Simulation summary

When Mn on Ga's site next to interstitial Li in wurtzite GaN (space group P63mc) (charge 0, spin 5/2, about Cs symmetry, nucleus: Ga with 4 N at 1.91 to 1.97 Å, 3.04 Å from the atom with the most spin) is calculated with PBEsol on HSE06 geometries (remark: the sign means little, as η is near 1), the nuclear quadrupole coupling constant (NQCC) of gallium-69 is -5.95 MHz.

We ran r2SCAN on Ar solute at the (101̄2)[12̄10] symmetrical tilt grain boundary in hcp Ru (substituting for Ru 1.9 Å from the boundary plane, one solute atom per 0.69 nm²) (remark: this method missed its lab check) and found that its ΔE_seg (bulk Ru substitutional reference, negative = exothermic segregation) is -0.85 eV.

We ran LAK ΔSCF on r²SCAN geometries on the O atom (of those within 4 Å) whose 1s level changes most at an O vacancy (charge +2) in InGaZnO₄ (amorphous, quench rate = 3 K/ps) (remark: not checked against measurements; a learned potential made the glass; without the cell's charged background, about 0.2 eV higher per unit of positive charge; some sites aren't minima in HSE06; some sites include a lasting rearrangement of the glass) and found that its ΔEB(O 1s) relative to the O average in the defect-free film (mean of the 4 sites coordinated to 1 In, 1 Ga and 1 Zn) is 0.11 eV and its ΔEB(O 1s) relative to the O average in the defect-free film (mean of the 4 sites coordinated to 1 In, 1 Ga and 2 Zn) is 0.32 eV.

We ran RPBE on diffusion of the interstitial B along the Σ5 (210)[001] symmetric tilt grain boundary in CsCl-type NiAl (remark: not checked against measurements) and found that its segregation energy of the defect from the NiAl lattice interior (negative = trapped at the boundary) is -2.82 eV.

We ran r²SCAN on HSE06 geometries on the Si_Hf-Si_Hf complex in HZO (space group Pc) (polar orthorhombic phase, Hf and Zr in alternate (001) planes, charge +1, spin 1/2, about C1 symmetry, nucleus: O with 1 Si at 1.65 Å and 2 Zr at 2.18 to 2.34 Å, 2.56 Å from the atom with the most spin) (remark: a lower, rearranged state exists; in a test radical the isotropic part was over 25% off the all-electron value) and found that its isotropic ¹⁷O hyperfine constant A_iso is -18.3 MHz and its axial component of the ¹⁷O hyperfine tensor, (A∥ − A_iso)/2 is -11.4 MHz.

When atomic N adsorbed on hydroxylated monoclinic ZrO2(001), with 7.5 bridging OH per nm² (coverage 0.93 per nm²) is calculated with HSE06-D3//r²SCAN+rVV10 (remark: not checked against measurements; a bond of the surface opens), the energy of adsorption, negative when adsorption is favorable is -1.72 eV and the adsorption energy using one-half the total energy of free N₂ as the zero is 3.19 eV.

When a 6-atom Mn cluster on α-cristobalite SiO2(101) with 4.9 F per nm² is calculated with r²SCAN+rVV10 (remark: this method missed its lab check; reactions weren't searched for, so a lower one may exist), the relative energy of the surface-bond-cleaving geometry versus the lowest-lying intact geometry is -0.89 eV.

When IrH(PF₃)₄(a) → IrH(PF₃)₃(a) + PF₃(a) on phosphorus-precovered iridium (111) at 5.0 P nm⁻² (1.61 nm² cell) is calculated with RPBE//rev-vdW-DF2, the apparent activation energy relative to the gas-phase reactant is 1.83 eV.

When an ordered monolayer of the alcohol C8H18O (R-OH → RO* + ½ H2, R = octyl) on adsorbate-free Pt(111) surface is calculated with BEEF-vdW on rev-vdW-DF2 geometries (remark: this kind of calculation missed its lab check), the most favourable monolayer density in terms of energy per molecule (of 3.75, 4.28 and 5) is 3.75 molecules/nm².

When an O atom (of a hydroxyl; neighbours Ga at 1.90 Å (which has 4 O), In at 2.27 Å (6 O), In at 2.35 Å (6 O); H at 0.972 Å; 0.97 Å from the defect) at interstitial H (charge +1; as a hydroxyl; nearest metals Ga at 2.3 Å, In at 2.6 Å, Ga at 2.7 Å, In at 2.9 Å and In at 2.9 Å) in In-Ga-O in the amorphous phase (In:Ga at. ratio 1:5) is calculated with r2SCAN (remark: such values missed their lab check; a learned potential made the glass), the ¹⁷O C_Q is -6.57 MHz and the electric field gradient asymmetry parameter is 0.86.

We ran r²SCAN on HSE06 geometries on the Ta_Hf-Zr_Hf complex in monoclinic hafnia (space group P2₁/c) (charge -1, spin 1, about C1 symmetry, nucleus: Hf with 7 O at 2.06 to 2.25 Å, 3.39 Å from the atom with the most spin) (remark: hardly checked against measurements for such a metal; the isotropic part lacks core polarization) and found that its isotropic hyperfine coupling constant of ¹⁷⁷Hf is 7.60 MHz and its ¹⁷⁷Hf dipolar HFC A_dip (A∥ = A_iso + 2A_dip) is -0.21 MHz.

When an O atom (bonded to 2 In and 2 Zn; 3.18 Å from the defect) at interstitial H (charge -1; as a hydroxyl; nearest metals Zn at 2.5 Å, Ga at 2.7 Å, In at 2.7 Å, Zn at 2.7 Å and In at 2.9 Å) in amorphous multicomponent oxide with In, Ga and Zn cations in a mole ratio of 3:1:1 is calculated with LAK on r²SCAN geometries (remark: such values missed their lab check; a learned potential made the glass; it may ionize in a larger cell; metals trap two of the electrons, and in HSE06 such forms are almost never as stable as charge +1; the sign means little, as η is near 1), the ¹⁷O C_Q is -1.37 MHz.

When a Ga atom (bonded to 5 O; 3.40 Å from the defect) at an O vacancy holding two H (charge 0; as two H on metals; the missing O was bonded to 3 Ga; nearest metals Ga at 1.9 Å, Ga at 2.1 Å, Ga at 2.6 Å, Ga at 3.0 Å and Ga at 3.4 Å) in Ga-Zn-O in the amorphous phase (Ga:Zn at. ratio 5:1) is calculated with r2SCAN (remark: not checked against measurements; a learned potential made the glass; with the core hole its sign may differ), the initial-state Ga 1s binding energy relative to the average for gallium in the defect-free film is -0.78 eV and the change in the atom's initial-state Ga 1s binding energy on introducing the defect is 0.23 eV.

We ran r2SCAN on the Fe_Ga-Sn_Ga complex in β-gallium(III) oxide (space group C2/m) (in its lowest form at each charge) (remark: not checked against measurements) and found that its relaxation volume of the defect with charge +1, electron chemical potential at the VBM is 8.1 Å3 and its relaxation volume in charge state +1 with the Fermi level at the conduction band minimum is 15.3 Å3.

We ran r2SCAN on TaN (space group P-62m) (ε-phase structure, in shear on (01-10) along [0001], other stresses relaxed) and found that its minimum phonon frequency over q-points commensurate with a small supercell at a shear strain of 14% (excluding acoustic modes at Γ, imaginary given as negative) is 3.74 THz and its minimum phonon frequency over q-points commensurate with a small supercell at a shear strain of 17.5% (excluding acoustic modes at Γ, imaginary given as negative) is 3.12 THz.

When interstitial B at the (110) twin boundary in MnP-type NiSi (1.47 solute atoms per nm²) is calculated with LAK + Landauer transport (remark: the same calculation in r2SCAN missed its lab check on pure metals' clean boundaries; may not be converged), the ΔRA relative to the clean boundary is 0.4 fΩ m², the RA product is 1.59 fΩ m², the mean electron reflectance is 48.8 % and the G/A (Landauer) is 0.3068 ×10¹⁵ S/m².